Calculated properties

crystal  symmetry  case  functional  near-Fermi-level density of states (DOS, window half-width ≈ 0.2 eV) [states/eV per atom]
tetragonal SnAg2Ni5  I4/mmm  cell parameters taken from Ni5Cu2Sn  r2SCAN meta-GGA  0.837